Ge4TeSe7 (P3m1) / MACE-MPA-0 (machine-learned potential) (remark: doubtful: the cell and its end members may not have kept one structure) / energy of mixing from GeTe2 and GeSe2 in the P-3m1 structure: 5.402 meV/atom